Simulation summary

According to PBEsol on rescaled r2SCAN geometries, PtAl in P213 (remark: not checked against measurements) has a bulk ballistic conductance per area at 300 K (along [1-10]) of 0.203 ×10¹⁵ S/m².